Calculated properties

Al2NP (Cm) was studied in r²SCAN, where its electron effective mass m* equals 0.30 m_0.
TbNiC2 (Amm2) was studied in SevenNet-0 (machine-learned potential), where its atomic volume equals 12 A^3/atom.